First-principles data

| formula | symmetry | case | theory | remark | result |
|---|---|---|---|---|---|
| VAlCSi | R3m | - | PBE | - | theoretical band-gap energy 0.00 eV |
| Pd8In3Bi | P-6m2 | - | MACE-MPA-0 (machine-learned potential) | - | mean atomic volume 17.8 Å^3/atom |
| ordered AlSe0.5S0.5 | P-6m2 | +4.5% (0001) biaxial strain | PBE+D3(BJ) | - | mean atomic volume 24.3 Å^3/atom |
| HgTe | F-43m | - | r2SCAN | - | energy relative to wurtzite -8.09 meV per atom |
| AlSbO4 | P3121 | +1.5% (0001) biaxial strain | PBE+D4 | - | theoretical minimum direct energy gap 2.670 eV |
| cubic Laves phase LuAl2 | Fd-3m | fixed ScAl2 cell | PET-OMat-S (machine-learned potential) | - | G_VRH 80.88 GPa; polycrystalline Young's modulus (Hill) 194.5 GPa; C11 220.7 GPa; C12 53.04 GPa; C44 78.97 GPa; Poisson's ratio ν_H in the Hill approximation 0.202 |
| Ba2TaSnO6 | P4/mmm | - | PBEsol | - | DOS within ~0.2 eV of E_F 0.067 states/eV per atom |
| Lu5Sn3 | P63/mcm | - | PBEsol | - | mean atomic volume 25.4 Å^3/atom |
| V2WNb2C5 | R-3m | +2% (0001) biaxial strain | PET-OMAD-S (machine-learned potential) | - | E_strain 10.52 meV per atom; avg. in-plane stress (+ = tension) 8.309 GPa |
| ZrTe2 | P-3m1 | +1.5% (0001) biaxial strain | PBE+D3(BJ) | - | strain component in the direction normal to (0001) -0.652 % |
| ordered Ga0.5Al0.5N | P3m1 | +3% (0001) biaxial strain | WC | - | theoretical band-gap energy 2.41 eV |
| RuCo2NiSi8 | R3m | under uniaxial strain of -1.5% in the [11-20] direction | PBEsol | - | mean atomic volume 13.1 Å^3/atom |
| HoAs | Fm-3m | -1.5% (110) biaxial strain | PBEsol | not the ground state | theoretical band-gap energy 0.00 eV |
| SnPbSTe | R3m | at 3 GPa | HSE06@PBE | doubtful: the gap is so narrow that the bands may be crossed or inverted | theoretical minimum direct energy gap 0.057 eV |
| MoW2Se6 | - | atomically thin sheet | PBEsol | - | theoretical band-gap energy 1.58 eV |
| γ′-Fe3NiN | - | under uniaxial strain of +1.5% in the [110] direction | revTPSS | - | theoretical band-gap energy 0.00 eV |